At the r²SCAN+rVV10 level, CaCu2Sn2Te4(310) [I-4m2, no. 119] shows an E_surf of 0.45 J/m².

According to r²SCAN+rVV10, ZnAlNOF6(011) [Pnma, no. 62] has an E_surf of 0.58 J/m².